formula & space group & system & method & work function [eV] \\
\hline
AlMn₃Ta₂ & R3̄m & (112̄0) surface plane & DFT-r2SCAN & 4.0 \\
AlGeO₁₀Ru₂Sr₂ & P2/c & (100) surface plane & DFT-r2SCAN & 5.1 \\
B₄Mn₃ & Immm & (101) surface plane & DFT-r2SCAN & 4.8 \\
Bi₂GaLi₃ & Ibam & (010) surface plane & r2SCAN+rVV10 & 4.0 \\
ScW2Re2C4 & P-3m1 & (01-13) surface & DFT-r2SCAN & 4.0 \\
La₂Th₃ & R3̄m & (101̄7) surface plane & r2SCAN+rVV10 & 3.3 \\
As₂Au₂CaSr & P3̄m1 & (101̄2) surface plane & r2SCAN+rVV10 & 3.5 \\
Fe₄MgP₂ & Pnnm & (211) surface plane & DFT-r2SCAN & 4.2 \\
B₁₆Fe₅N₁₆NiS₆ & C2 & (001) surface plane & DFT-r2SCAN & 5.3 \\
B₂CoW₂ & P4/mbm & (201) surface plane, NM calculation & DFT-r2SCAN & 4.9 \\
GaTi₂V & Fm3̄m & (331) surface plane & DFT-r2SCAN & 3.8 \\
Cr2GeN & Cmcm & (010) surface & DFT-r2SCAN & 4.2 \\
FeNiP & P6̄2m & (303̄2) surface plane & DFT-r2SCAN & 4.5 \\
CLiMn & P4/nmm & (001) surface plane & DFT-PBEsol & 1.9 \\
C14 Mn₂Nb & - & (112̄0) surface plane & DFT-r2SCAN & 4.1 \\
O₆Pb₂ReTc & Imma & (010) surface plane & DFT-r2SCAN & 4.2 \\